Computed values

Nb$_5$SnGe$_2$ in Fmmm, orthorhombic, neutral niobium on the tin site, supercell of 32 atoms
functional: r²SCAN+D3(BJ)-ATM
density of states within about 0.4 eV of the Fermi energy: 0.473 states/eV per atom